Calculated properties

| compound | space group | system | method | remark | result |
|---|---|---|---|---|---|
| H interstitial in an amorphous In-Ga mixed oxide (In:Ga = 1:2 by moles of metal) | - | 180-atom supercell, sample 4 | HISS + transition-state theory with r²SCAN prefactors | a learned potential made the glass; the activation energy is too high, to judge by measurements | base-10 logarithm of the defect diffusivity in cm²/s at 100 °C in the +1 charge state -23.4; base-10 logarithm of the defect diffusivity in cm²/s at 200 °C in the +1 charge state -18.8; base-10 logarithm of the defect diffusivity in cm²/s at 300 °C in the +1 charge state -15.9; base-10 logarithm of the defect diffusivity in cm²/s at 400 °C in the +1 charge state -13.8 |
| BF₃* on Mo(110) | - | - | detailed balance with unit sticking on optB88-vdW//rev-vdW-DF2 | the same calculation in rev-vdW-DF2 missed its lab check on binding energies | log10 k_des (s⁻¹) at 200 °C 9.5; log10 k_des (s⁻¹) at 300 °C 10.7; log10 k_des (s⁻¹) at 400 °C 11.4 |
| amorphous InGaZnO4 (cooled at 3 K/ps) | - | O atom (bonded to 1 In, 1 Ga and 1 Zn; 3.01 Å from the defect) at interstitial H (charge -1; as H on metal; nearest metals In at 1.7 Å, Zn at 2.5 Å, Ga at 2.7 Å, Ga at 2.7 Å and Ga at 3.6 Å) | r2SCAN meta-GGA | not checked against measurements; a learned potential made the glass; usually not the lowest form at this charge; includes a lasting rearrangement of the glass; without the cell's charged background, about 0.2 eV higher per unit of positive charge; with the core hole its sign may differ | initial-state contribution to the O 1s binding energy shift from the average over O atoms in the defect-free film -0.20 eV; initial-state O 1s core-level binding energy shift relative to the same atom in the defect-free structure 0.01 eV |
| gadolinium-doped ZrO₂ in the polar Pca2_1 phase, Gd on 18.8% of cation sites with compensating V_O on 4.69% of O sites | - | zero external stress, random alloy modelled by one Zr₂₆Gd₆O₆₁ SQS | r²SCAN+rVV10 | the polar phase is strongly distorted; a more distorted form of the stress-free polar phase is lower | cell volume divided by the number of cation sites 34.97 Å3; mean anion polar displacement (fluorite reference) 0.188 Å |
| thermal ALD of Ru on Ru(0001) from Ru(CH3)Cp(CO)2, then N2O | - | doses: 10 Pa for 2 s then 100 Pa for 10 s, with 5 s purges | a mean-field microkinetic model on RPBE//rev-vdW-DF2 (worse than guessing on published processes) | this model missed its lab check; the model has no sink for the precursor's carbon, so any that stays limits growth; no growth of Ru, with solid C favoured; that may be false, as this functional puts deposition too far uphill | net per-cycle Ru growth at 100 °C 0.00 atoms/nm²; net per-cycle Ru growth at 200 °C 0.00 atoms/nm² |
| C₂H₂* → CHC* + H* on the Si-terminated NbSi₂(101̄2) surface | - | - | r²SCAN+rVV10//rev-vdW-DF2 | not checked against measurements | reaction energy with each species adsorbed separately -0.12 eV |
| a free-standing (100) film of 6 cation layers cut from monoclinic (P21/c) ZrO2 | - | with 2 NH3 taken up on each face per 28 Å² cell | one-shot HSE06 on r²SCAN+rVV10 orbitals and geometries | not checked against measurements; the lowest empty level may be a vacuum state; sensitive to the arrangement of H; the k-mesh can miss a band edge | average electron affinity (EA) of the top and bottom surfaces 0.56 eV; theoretical energy band gap (counting any surface states) 4.72 eV |
| amorphous In-Ga-Zn oxide (In:Ga:Zn = 2:1:3) | - | O atom (neighbours Zn at 2.02 Å (which has 4 O), Zn at 2.04 Å (4 O), In at 2.12 Å (5 O), Zn at 2.21 Å (5 O); 2.69 Å from the defect) at an O vacancy (charge +2; the missing O was bonded to 2 In and 1 Zn; nearest metals Zn at 2.1 Å, In at 2.2 Å, In at 2.3 Å, In at 3.3 Å and Zn at 3.5 Å) | LAK on r²SCAN geometries | such values missed their lab check; a learned potential made the glass | ¹⁷O C_Q 1.29 MHz; asymmetry parameter of the nuclear quadrupole interaction 0.34 |
| amorphous In-Ga-Zn oxide (In:Ga:Zn = 1:1:2) | - | Ga atom (with a share of the trapped electrons; neighbours O at 1.84, 1.89 and 1.98 Å; nearest metal Zn at 2.45 Å; 2.1 Å from the defect) at an O vacancy (charge 0; the missing O was bonded to 1 In, 1 Ga and 2 Zn; nearest metals Zn at 1.8 Å, Ga at 2.1 Å, In at 2.5 Å, Zn at 2.6 Å and Zn at 2.9 Å) | LAK on r²SCAN geometries | such values missed their lab check; a learned potential made the glass | ⁷¹Ga quadrupolar coupling constant C_Q -23.2 MHz; asymmetry parameter of the nuclear quadrupole interaction 0.72 |
| the reaction SiCl3CH3* → CH3* + SiCl3* on Si-terminated IrSi(011) (axes b < a < c) | - | - | harmonic transition-state theory on RPBE//rev-vdW-DF2 | only an estimate, as no saddle converged | lg(k_rev/s⁻¹) at 300 °C, site-normalised, unit coverages -9.5; log₁₀ of the surface reaction probability per collision from the gas phase at 300 °C -20.7 |
| gaseous WF6 | - | name: tungsten hexafluoride | CCSD(T)//ωB97X-D3(BJ) | not checked against measurements | adiabatic ionisation potential (AIP) 13.86 eV; EA_v 2.59 eV; EA_ad 3.16 eV; vertical detachment energy of the anion 3.65 eV |
| S at the asymmetric 82° grain boundary (-1 3 -2)/(-1 0 1) in C54 TiSi2 | - | lowest arrangement found, 4.97 solute atoms per nm², with a the shortest axis and c the longest | LAK + Landauer transport | the same calculation in r2SCAN missed its lab check on pure metals' clean boundaries; the solute changed the boundary's structure; a lower structure may exist | ΔRA relative to the clean boundary 0.55 fΩ m²; RA 2.53 fΩ m²; mean electron reflectivity seen from the (1̄ 3 2̄) grain 61.4 %; mean electron reflectivity seen from the (1̄ 0 1) grain 62.3 %; Landauer conductance divided by cross-sectional area 0.2446 ×10¹⁵ S/m² |
| Ir(100) + 6.8 H/nm² (adsorbed on the bare surface) | - | removal of one surface atom as Ir(g), lateral cell area of 1.18 nm² | RPBE//r²SCAN+rVV10 | not checked against measurements; an upper bound | lowest removal energy found among the sites, with any ligands supplied by the surface 7.03 eV |
| NiAl(110) with 1.1 Cl per nm² on its terrace | - | etch step *AlCl2 + *Cl → AlCl3(g) (the Al is an adatom, and takes Cl from the terrace), 0.92 nm² cell | r²SCAN+rVV10 | not checked against measurements | reaction energy to the separated products 1.72 eV; energy of reaction to the adsorbed products, desorption energy not included 0.14 eV; desorption energy of the volatile product 1.58 eV; energy of reaction forming the adsorbed product, lowest-energy structure found -0.10 eV; energy to desorb the gaseous product from its lowest-energy adsorbed form found 1.82 eV |
| acetone adsorbed on α-quartz SiO2(0001) with 9.7 geminal silanols per nm² | - | undissociated, 0.70 molecules/nm² | HSE06-D3//r²SCAN+rVV10 | the same calculation in r2SCAN+rVV10 missed its lab check | binding energy to the surface (negative if bound) -0.56 eV |
| bare (100)-oriented silicon surface with asymmetric dimers in a primitive (2×2) pattern | - | surface Si atom (bonded to 3 Si, and to B of the adsorbate; 0.3 Å below the adsorbate-free surface's top heavy atom) beside reacted BF3 (split into BF2 (on Si) and F (on Si)), adsorbed at a surface density of 0.85 × 10¹⁴ per cm² | PBEsol ΔSCF on r²SCAN+rVV10 geometries | its lab check passed, but had no case like this; other products may be lower | Si 2p3/2 core-level binding energy (CLBE, from the surface's pre-adsorption vacuum level, aligned to one measured peak) 104.25 eV; XPS chemical shift of Si 2p3/2 from the substrate component -0.09 eV |
| W (110), bare | - | reaction [C4H9O3P]H* + MoO2Cl2 → [C4H9O3P]MoOCl2(OH)* at a full inhibitor layer of butylphosphonic acid (bound by BuPO3H2 → PC4H10O3* + ½ H2; 5.4 per nm²), less one molecule per cell,, at a gas pressure of 10 Pa, in a 1.48 nm² simulation cell | transition-state theory on optB88-vdW//r²SCAN+rVV10 | not checked against measurements; from a constrained structure, not a true saddle; its electronic state is in doubt; the reference layer relaxed to a lower form; the top may be a constrained point on the way into the layer; with estimated vibrations | log10 of the reaction probability at 400 °C -0.9 |
| polar orthorhombic (Pca21) Hf0.5Zr0.5O2 with Y on 12.5% of the cation sites and Ta on 12.5% of the cation sites | - | stress-free, one quasi-random Hf12Zr12Y4Ta4O64 cell, lowest unconstrained path found for polarization reversal in 32 formula units | DFT (PBEsol) | not checked against measurements | polarization switching barrier 30.1 meV per formula unit |
| β-Si₃N₄(0001) with 6.0 OH/nm² and 6.0 NH/nm² | - | inhibitor layer of trimethoxy(propyl)silane (bound by Si(nPr)(OMe)3 + H* → SiC5H13O2* + CH4O), 1.50 nm² surface unit cell, packing density 0.7 molecules/nm² | r²SCAN+rVV10 | one edge is a state of the slab's back; the slab has a lower form; this layer may not form | highest occupied state of the slab referenced to the vacuum level -5.71 eV; slab CBM position on the absolute (vacuum) energy scale -1.02 eV |
| HfMoSi | Pnma, No. 62 | relaxed using the r2SCAN functional, b the shortest axis and c the longest | PBEsol + Boltzmann transport with a constant relaxation time | the same calculation in r2SCAN missed its lab check on Hall coefficients for a constant mean free path; a component's sign depends on the scattering that is assumed | low-field Hall coefficient R0 for H ∥ a at T = 295 K -2.61 ×10⁻¹⁰ m³/C; ordinary RH (B ∥ b, B → 0, 295 K) -6.53 ×10⁻¹⁰ m³/C; ordinary Hall resistivity per unit field ρH/B at 295 K for weak B along c (negative for electron-like conduction) -0.109 ×10⁻¹⁰ m³/C; direction-averaged initial slope dρ_H/dB of the ordinary Hall resistivity at 295 K (negative if electron-like) -3.08 ×10⁻¹⁰ m³/C |
| an O vacancy with added N near the interface of amorphous Al2O3 on amorphous InGaZnO4 | - | 1.4 Å into the amorphous Al2O3 from interface 2 | r2SCAN meta-GGA | one site in one model; shallow levels aren't counted; a charge that is stable in HSE06 wasn't tried in r2SCAN | stable charge state at the VBM of amorphous InGaZnO₄ 0.00 e; equilibrium charge state at EF = EC in a-InGaZnO₄ -1 e |
| (111)-oriented TiN with O on every N site of the next growth layer and H attached to one of every three such O atoms | - | O atom (bonded to Ru, and to Ti of the surface; one of 2 alike) of intact adsorbed RuO4, adsorbed at a surface density of 1.08 × 10¹⁴ per cm² | PBEsol ΔSCF on r²SCAN+rVV10 geometries | not checked against measurements; an idealized termination; partly dissociated, with a bond stretched by over 18%; a bond of the surface opens | O 1s CLS vs. Ru-bonded O in gas-phase RuO₄ (WF of the adsorbate-free surface added) -5.74 eV |
| rutile polymorph of TiO₂ | - | (111) film biaxially strained by +0.5%, space group C2/c, indexed on the ideal rutile cell with a ≤ b | PBEsol on r²SCAN+rVV10 geometries | not checked against measurements; its symmetry isn't settled | ⟨Z*aa⟩ of Ti 6.22 e; average Born effective charge of Ti along the b axis 6.22 e; mean Ti Born charge Z* parallel to the c axis 7.66 e; ⟨Z*aa⟩ of O -3.11 e; average Born effective charge of O along the b axis -3.11 e; mean O Born charge Z* parallel to the c axis -3.83 e |
| bare (111)-oriented Cu₂O surface | - | ordered monolayer of the sulfonic acid C10H5F17O3S (R-SO3H → RSO3* + H*, R = 1H,1H,2H,2H-perfluorodecyl, H* on a surface anion), 1-molecule cell, 1.61 molecules/nm² | BEEF-vdW on rev-vdW-DF2 geometries | this kind of calculation missed its lab check; such changes were mostly too negative; a non-stoichiometric surface may be more stable; includes a rearrangement of the surface | work function shift relative to the uncoated surface, from the vacuum potential step in the absence of band bending 0.29 eV |
| adlayer of tmeda on Ni(111) | - | 0.85 nm² cell, tmeda: tetramethylethylenediamine | rev-vdW-DF2 | not checked against measurements | average chemisorption or physisorption energy per adsorbate at 1.2 per nm², negative if bound -1.58 eV; average chemisorption or physisorption energy per adsorbate at 2.4 per nm², negative if bound -1.07 eV |
| amorphous phase of In-Ga-Zn-O with 1:3:2 cation stoichiometry | - | Ga atom (bonded to 4 O; 3.73 Å from the defect) at interstitial H (charge -1; as a hydroxyl; nearest metals Ga at 2.4 Å, In at 2.7 Å, In at 2.8 Å, Ga at 3.1 Å and Zn at 3.4 Å) | LAK on r²SCAN geometries | such values missed their lab check; a learned potential made the glass; metals trap two of the electrons, and in HSE06 such forms are almost never as stable as charge +1 | ⁷¹Ga quadrupolar coupling constant C_Q 12.1 MHz |
| polar orthorhombic (Pca21) Hf0.5Zr0.5O2 with Ge on 6.25% of the cation sites | - | clamped to the polar phase's (001) plane at +2% biaxial strain, in its own lowest orientation, one quasi-random Hf15Zr15Ge2O64 cell | r²SCAN+rVV10 | - | average Bader charge of Ge 2.52 e; average Bader charge of Hf 2.73 e; average Bader charge of Zr 2.69 e; average Bader charge of O -1.35 e |
| Si (Fd-3m) with Al on 0.781% of the Si sites (3.9×10²⁰ cm⁻³) | - | periodic array of neutral dopants, at the undoped r2SCAN lattice, no spin-orbit coupling | HSE06 on r²SCAN geometries | this method missed its lab check | plasma effective mass of holes (undoped host, rigid bands, same carrier density) 0.350 m0; unscreened plasma energy Ep for an equal density of holes in the frozen band structure of the undoped crystal 1.23 eV |
| amorphous oxide of In and Ga in the atomic ratio 3:1 | - | In atom (neighbours O at 2.12, 2.12, 2.13 and 2.18 Å; H at 1.80 Å; nearest metal Ga at 3.12 Å; 1.8 Å from the defect) at interstitial H (charge -1; as H on metal; nearest metals In at 1.8 Å, In at 2.0 Å, Ga at 2.8 Å, In at 3.0 Å and Ga at 3.1 Å) | HSE06 on r²SCAN geometries | such values missed their lab check, which had only other elements; a learned potential made the glass; usually not the lowest form at this charge | ¹¹⁵In nuclear quadrupole coupling constant (C_Q) 257 MHz; asymmetry parameter of the nuclear quadrupole interaction 0.81 |
| an isolated pair of neutral S and Te atoms | - | lowest electronic state found, relative to the separate atoms | scalar-relativistic PBE0 | not checked against measurements; the basis may hold a barely bound electron too tightly | interaction energy at a separation of 0.4 Å 2795.4 eV |
| free-standing (010) slab of polar orthorhombic (Pca21) HfO₂ with 6 cation layers | - | polar c axis, 2 O replaced with F (2 F per O) on each face of a 26 Å² surface cell | r²SCAN+rVV10 | not checked against measurements | effective co-ordination number of cation layer 1, counting inwards from each face and averaging the two 6.7; effective co-ordination number of cation layer 2, counting inwards from each face and averaging the two 6.5; effective co-ordination number of cation layer 3, counting inwards from each face and averaging the two 6.7 |
| aqueous [Ta(CHO₂)(OH)₄(H₂O)] complex | - | distorted octahedral, singlet, ligand bound by 1 carboxyl O; ligand, in any protonation state: formate | B3LYP-D4/C-PCM with no outer waters | - | tantalum–carboxyl oxygen bond length 2.128 Å; shortest Ta–OH bond length 1.918 Å; greatest tantalum–oxygen distance to coordinated OH⁻ 1.944 Å; Ta–OH₂ distance 2.282 Å |